Computed values

## pre-reactive complex in the gas-phase reaction of MoOF4 with Si(OCH3)(OSiH3)3 to form MoO(OSi(OSiH3)3)F3 and CH3F, singlet; second reactant: a molecular model of a methoxy group; surface modeled: silica
ωB97X-D3(BJ) results
interatomic distance R(Mo-F) for the bond cleaved during the reaction: 1.85 Å
Mayer bond order (MBO) of the Mo–F bond cleaved during the reaction: 0.91
interatomic distance R(C-O) for the bond cleaved during the reaction: 1.44 Å
Mayer bond order (MBO) of the C–O bond cleaved during the reaction: 0.82
Mo–O separation for the bond created by the reaction: 2.39 Å
Mo-O Mayer bond order (bond formed by the reaction): 0.22

## InGaZnO4 with an amorphous structure, Ga atom (bonded to 5 O; 3.38 Å from the defect) at an O vacancy holding one H (charge +1; as H on metal; the missing O was bonded to 1 In, 1 Ga and 1 Zn; nearest metals Ga at 1.7 Å, Zn at 2.1 Å, In at 2.3 Å, Zn at 2.8 Å and Zn at 3.0 Å)
DFT (r2SCAN) results
remark: such values missed their lab check; a learned potential made the glass
⁷¹Ga quadrupole coupling constant (C_Q): 18.8 MHz
quadrupolar asymmetry parameter η_Q: 0.28

## rutile SnO2, H interstitial complexed with In at the Sn position (H_i–In_Sn), charge 0, C1 symmetry, local vibrational mode: the 3rd highest of 3, a bend or wag of H across its bond to O
DFT (r2SCAN) results
remark: may lie within the host's longitudinal optical band
harmonic vibrational wavenumber: 796 cm-1
¹⁸O-labelled mode wavenumber in the harmonic approximation (label replacing one ¹⁶O at 0.98 Å from the H of the defect): 792 cm-1

## OH-functionalized 4H-SiC(0001) with one group on each top-layer Si atom, reaction OH* + BuSH → SBu* + H2O (BuSH = butanethiol), at a gas pressure of 10 Pa, in a 0.98 nm² simulation cell
transition-state theory on r2SCAN+rVV10 results
remark: this method missed its lab check on sticking probabilities; a higher saddle may lie on the way; on the hexagonally stacked one of this polytype's two terraces
log10 of the site-normalised net rate (s⁻¹) at 150 °C, parallel reactions not considered: -35.9
log10 of the site-normalised net rate (s⁻¹) at 250 °C, parallel reactions not considered: -29.5
log10 of the site-normalised net rate (s⁻¹) at 350 °C, parallel reactions not considered: -25.2
log10 of the site-normalised net rate (s⁻¹) at 450 °C, parallel reactions not considered: -22.0

## Ta(CH3NCH2)(N(CH3)2) adsorbed on Al-terminated Al3Ta(110)
rev-vdW-DF2 results
net charge of the adsorbed species by Bader analysis: -1.02 e
work function change upon adsorption at one adsorbate per 1.4 nm²: -0.64 eV
highest adsorbate normal-mode frequency (harmonic approximation): 2999 cm-1

## TiN(111)/orthorhombic Hf0.5Zr0.5O2/TiN(111) stack with 5.6 additional O atoms per nm², O atom (bonded to 3 Ti at 2.03 to 2.64 Å and 2 Hf at 2.14 to 2.27 Å; 2.3 Å from the defect's centre; 1.5 Å into the orthorhombic Hf0.5Zr0.5O2 from the electrode's outer plane that the polarization points towards) at F on O's site (2.0 Å into the orthorhombic Hf0.5Zr0.5O2 from the electrode's outer plane that the polarization points towards) in a stack
r2SCAN ΔSCF results
remark: atoms' shifts narrowly missed their lab check; one small model of the interface; the oxide has a head-to-head domain wall; the shift's zero is unsure by a few tenths of an eV
core-level O 1s binding-energy shift (relative to the mean line 3 to 5.5 Å from the metal in the orthorhombic Hf0.5Zr0.5O2 without the defect): -0.48 eV

## addition reaction MoO2F2 + SiH4 → MoO(SiH3)(OH)F2 in the gas phase
CCSD(T)//ωB97X-D3(BJ) results
remark: not checked against measurements
heat of reaction ΔH at 298 K: 56.7 kJ mol⁻¹

## amorphous SiO2 with 4.1 OH/nm², reaction C2H2N3* + H* → triazole at a full inhibitor layer of 1,2,4-triazole (bound by triazole + OH* → C2H2N3* + H2O; 3.4 per nm²), 1.45 nm² surface unit cell
transition-state theory on rev-vdW-DF2//r2SCAN+rVV10 results
remark: r2SCAN+rVV10 missed its lab check on layers' densities and losses; a lower path may exist; one patch of a glass that a learned potential made; the products lie above the transition state; the slab has a lower form
Arrhenius activation energy for the forward reaction (250 °C): 0.90 eV
lg(k_forward/s⁻¹) at 250 °C: 4.0

## cleavage of the HfCl(NH2)2–Cl bond in gas-phase HfCl2(NH2)2
r2SCAN-D4//ωB97X-D3(BJ) results
remark: not checked against measurements
ΔE_diss(0 K): 5.36 eV

## F-terminated α-Al2O3(0001) (15.3 F/nm²), reaction Al(C2H5)2* + F* + C2H6(g) → Al(C2H5)3* + HF(g) at a top Al atom (originally bonded to 3 O and 3 F), surface unit cell of 1.37 nm²
ωB97M-V//r2SCAN+rVV10 results
remark: not checked against measurements
reaction energy of ligand uptake: 3.14 eV

## interstitial H in amorphous In-Ga-O with an In/Ga atomic ratio of 3/1, structure 6, 180 atoms per cell, E_F = E_C, μ = ½E(H2)
DD-PBE0 results
remark: a learned potential made the glass; not checked against measurements
formation energy at the most stable site in charge state +1: -0.68 eV
defect formation energy at the lowest-energy site (q = -1, only the hydride counted for q = -1): 0.61 eV

## Mo (110), bare, inhibitor layer of benzenethiol (bound by PhSH → C6H5* + S* + ½ H2), 1.54 nm² surface unit cell
rev-vdW-DF2//r2SCAN+rVV10 results
remark: r2SCAN+rVV10 missed its lab check on layers' densities and losses; the first product reacted further; this form may be reached only by further steps
mean reaction energy of the molecules added between 0 and 0.7 per nm²: -5.43 eV
mean reaction energy of the molecules added between 0.7 and 1.3 per nm²: -5.38 eV
mean reaction energy of the molecules added between 1.3 and 2 per nm²: -4.35 eV
mean reaction energy of the molecules added between 2 and 2.6 per nm²: -2.93 eV

## monoclinic HfO2 [P21/c], Pd at the Hf position (Pd_Hf), total magnetic moment 0 μB for q = 0 and 1 μB for q = -1
HISS results
remark: the host also self-traps holes; such values missed their lab check
photoluminescence linewidth at 0 K for recombination of a valence-band hole with the defect in charge state -1: 0.58 eV

## unsupported (110) nanosheet comprising 8 cationic layers of orthorhombic Pca21-ZrO2, polar axis: c, supercell: 1x2, adsorbates: none
one-shot HSE06 on r2SCAN+rVV10 orbitals and geometries results
remark: this method missed its lab check; the k-mesh can miss a band edge
ionization energy from the bulk VBM averaged over both surfaces: 6.85 eV

## (0001) surface of β-Si3N4 with 6.0 OH and 6.0 NH groups per square nanometre, reaction O-H* + Hf(NO3)4 → O-Hf(NO3)3* + HNO3, at a gas pressure of 10 Pa, in a 1.50 nm² simulation cell
transition-state theory on r2SCAN+rVV10 results
remark: this method missed its lab check on sticking probabilities; includes a surface proton's move; the slab has a lower form
log10 of the site-normalised net rate (s⁻¹) at 150 °C, parallel reactions not considered: -2.4
log10 of the site-normalised net rate (s⁻¹) at 250 °C, parallel reactions not considered: 1.6
log10 of the site-normalised net rate (s⁻¹) at 350 °C, parallel reactions not considered: 2.8
log10 of the site-normalised net rate (s⁻¹) at 450 °C, parallel reactions not considered: 2.1

## monolayer of GeSe isostructural with SnS, relaxed from an initially polar configuration at a biaxial strain of +2%
DFT-PBEsol results
remark: not checked against measurements
absolute VBM position (referenced to the vacuum above): -4.638 eV
CBM energy referenced to the top-surface vacuum level: -3.581 eV

## hafnium vacancy in free-standing single-layer 1T-HfSe2
r2SCAN+rVV10+SOC results
remark: the same atoms are lower as another defect; such values missed their lab check
(2+/0) level relative to the valence band maximum: -0.64 eV
(2+/0) level's depth below the conduction band minimum: 1.42 eV
position of the +2/0 defect transition level relative to E_vac: -6.35 eV

## AlN [P63mc], ordered Ge-for-Al substitution (1 per 8 Al sites), B4 parent lattice, cell formula Al7GeN8, cell symmetry P3m1, total charge 0, shear plane (10-10), shear direction [-12-10], all other stresses zero
DFT (r2SCAN) results
remark: run without spin, though a magnetic state lies lower at the highest stress
true shear stress τ at γ = 1.4%: 0.50 GPa
true shear stress τ at γ = 2.4%: 1.40 GPa
true shear stress τ at γ = 3.5%: 2.41 GPa
true shear stress τ at γ = 7%: 5.98 GPa
true shear stress τ at γ = 10.5%: 9.50 GPa
true shear stress τ at γ = 14%: 12.6 GPa

## CoMo2B2 [Immm], r2SCAN-relaxed structure, a < b < c
r2SCAN + Boltzmann transport with a constant mean free path results
remark: not checked against measurements
transverse orbital magnetoresistance Δρ/ρ at Bλ = 100 T nm (averaged over three axes): 1.5 %
transverse orbital magnetoresistance Δρ/ρ at Bλ = 1000 T nm (averaged over three axes): 37 %
ordinary (orbital) longitudinal magnetoresistance averaged over three axes at a field–mean-free-path product of 100 T nm: 0.63 %
ordinary (orbital) longitudinal magnetoresistance averaged over three axes at a field–mean-free-path product of 1000 T nm: 17 %

## gas-phase reaction GeCl3(OtBu) → GeCl3 + OtBu
a collision-limit estimate on r2SCAN-D4//PBE0-D3(BJ) results
remark: not checked against measurements
log₁₀ of the upper-bound high-pressure-limit rate coefficient in s⁻¹ at 200 °C: -16.9
log₁₀ of the upper-bound high-pressure-limit rate coefficient in s⁻¹ at 300 °C: -10.5
log₁₀ of the upper-bound high-pressure-limit rate coefficient in s⁻¹ at 400 °C: -6.0

## reaction Ru(dmpd)2(g) + 14 HCOOH(g) → Ru(s) + 28 CO(g) + 25 H2(g), dmpd: 2,4-dimethylpentadienyl
optB88-vdW//rev-vdW-DF2 results
remark: this method missed its lab check, putting depositions too far uphill
reaction energy (electronic): 33.06 eV
Gibbs reaction energy at 200 °C, all gases at 1 bar each: 1.52 eV
Gibbs reaction energy at 300 °C, all gases at 1 bar each: -3.72 eV
Gibbs reaction energy at 400 °C, all gases at 1 bar each: -8.99 eV

## an isolated pair of neutral B and Cd atoms, lowest electronic state found, positive if the Cd end is positive
scalar-relativistic r2SCAN results
μ at 0.4 Å separation: 0.06 D
μ at 0.45 Å separation: -0.22 D
μ at 0.5 Å separation: -2.41 D
μ at 0.6 Å separation: -2.47 D
μ at 0.7 Å separation: -1.80 D
μ at 0.8 Å separation: -1.44 D

## SiO2 layer on Si0.75Ge0.25(001) strained to match silicon in-plane, Si dangling bond (backed by two Si and one Ge, a centre of the Pb family) near the interface, 0.9 Å into the Si0.75Ge0.25 from interface 1, total charge 0, reaction: Si-H → bare Si + H in a nearby bond
DFT (r2SCAN) results
remark: one path at one site in one model; more than one step, with one saddle converged; the products have a lower arrangement; the same calculation in HSE06 missed its lab check
back-reaction barrier, E_b,rev: 0.55 eV

## CH3C(O)CO adsorbed on Cu(111)
rev-vdW-DF2 results
nearest-neighbour O_ads–Cu_surf distance: 2.07 Å
nearest-neighbour C_ads–Cu_surf distance: 2.04 Å
longest C–H bond in the adsorbed species: 1.10 Å
C–C bond length in the adsorbate: 1.49 Å
longest C–O bond in the adsorbed species: 1.28 Å